Simulation summary

Crystal, Space group, Case, Theory, Lowest optical phonon at the zone centre (negative if imaginary) [cm⁻¹]
VMg₄SbAs₆, Cm, using the Mg₄VPAs₆ cell parameters, r²SCAN, 31.82